DFT results

Q: What does DFT (PBEsol) give for Ti3SrBa2O9 in Amm2 (-0.5% biaxial strain in the (001) plane) (remark: doubtful)?
A: The hole effective mass (harmonic mean over directions) is 1.172 m_e.

Task: estimate the DFT (PBE) result for CdZrO3 in R3c (+3% uniaxial strain along [1-100], other dimensions held).
Answer: hole effective mass (harmonic mean over directions) 2.434 m_e

Task: estimate the DFT (PBE) result for Fe3ScO6 in R3.
Answer: hole effective mass (harmonic mean over directions) 1.479 m_e and maximum spin magnetic moment on a single atom 3.790 μB

Q: What does revPBE+D3(BJ) give for ordered GaTe0.5Se0.5 in P-6m2 (-3% uniaxial strain along [1-100])?
A: The hole effective mass (harmonic mean over directions) is 0.126 m_e, the strain energy is 5.943 meV/atom and the uniaxial stress (+ tensile, − compressive) is -2.308 GPa.

Q: What does PBE+D4 give for AlGaMgO4 in Imma (-2.4% uniaxial strain along [100], other dimensions held) (remark: doubtful)?
A: The hole effective mass (harmonic mean over directions) is 1.599 m_e.

Task: estimate the optB86b-vdW result for GaB3N2As2 in Pmm2 (remark: doubtful: the gap is so narrow that the bands may be inverted).
Answer: hole effective mass (harmonic mean over directions) 0.309 m_e

Q: What does TPSS give for orthorhombic zinc silicon nitride?
A: The hole effective mass (harmonic mean over directions) is 1.161 m_e.

Q: What does revPBE give for ordered Cd0.5Zn0.5S in P3m1 (+2.4% biaxial strain in the (10-10) plane)?
A: The hole effective mass (harmonic mean over directions) is 0.524 m_e, the strain energy is 7.569 meV/atom and the avg. in-plane stress (+ = tension) is 2.085 GPa.

Q: What does r²SCAN+D4 give for ZnCdMg2S4 in Cm?
A: The hole effective mass (harmonic mean over directions) is 0.619 m_e.

Q: What does PBEsol+U give for Sn2LaKO6 in P4/mmm (remark: doubtful)?
A: The hole effective mass (harmonic mean over directions) is 1.996 m_e.

Task: estimate the rev-vdW-DF2 result for niobium oxytrichloride in P-421m (+3.6% uniaxial strain along [100], other dimensions held) (remark: doubtful).
Answer: hole effective mass (harmonic mean over directions) 2.950 m_e

Q: What does DFT (PBE) give for chromium trioxide in Ama2 (-1.2% biaxial strain in the (001) plane) (remark: doubtful)?
A: The hole effective mass (harmonic mean over directions) is 2.572 m_e.